SrPdAl$_{3}$, slab model of the (100) surface, ca. 13 Å thick; HISS; work function 3.90 eV
BaAu$_{2}$InSn(100) surface (#119), slab thickness = 6.9 Å; PBEsol; work function 3.69 eV
BiIn$_{3}$Te$_{6}$, neutral tellurium-on-indium antisite defect (6-fold site) in a sheet, periodic cell with 40 atoms; HSE06 (remark: doubtful); work function 4.18 eV
LaIn$_{3}$Bi$_{2}$(001) surface (#15), slab thickness = 9.2 Å; HSE06; work function 3.83 eV